Computed values

LAK on r2SCAN geometries run on a-InGaZnO (In:Ga:Zn = 4:2:3), O atom (bonded to 3 In and 1 Ga; 3.17 Å from the defect) at interstitial H (charge -1; as H on metal; nearest metals In at 1.9 Å, In at 1.9 Å, Zn at 3.5 Å, Zn at 3.5 Å and In at 3.6 Å) (remark: such values missed their lab check; a learned potential made the glass; usually not the lowest form at this charge; includes a lasting rearrangement of the glass) finished: ¹⁷O quadrupole coupling constant (C_Q) = -1.93 MHz
r²SCAN run on amorphous InGaZnO4 quenched at 270 K/ps, O atom (bonded to 2 In, 1 Ga and 1 Zn at 1.93 to 2.28 Å), defect-free, quenched sample 8 (remark: such values missed their lab check; a learned potential made the glass) finished: ¹⁷O quadrupole coupling constant (C_Q) = 5.10 MHz, quadrupolar asymmetry parameter η_Q = 0.19
HSE06 on r2SCAN geometries run on a-InGaZnO (In:Ga:Zn = 2:1:3), O atom (bonded to 2 In and 1 Ga at 1.82 to 2.17 Å), defect-free, quenched sample 2 (remark: such values missed their lab check; a learned potential made the glass) finished: ¹⁷O quadrupole coupling constant (C_Q) = 4.94 MHz
r²SCAN run on amorphous Ga-Zn oxide (Ga:Zn = 2:1), O atom (bonded to 2 Ga and 2 Zn at 1.90 to 2.09 Å), defect-free, quenched sample 1 (remark: such values missed their lab check; a learned potential made the glass) finished: ¹⁷O quadrupole coupling constant (C_Q) = 3.02 MHz, quadrupolar asymmetry parameter η_Q = 0.75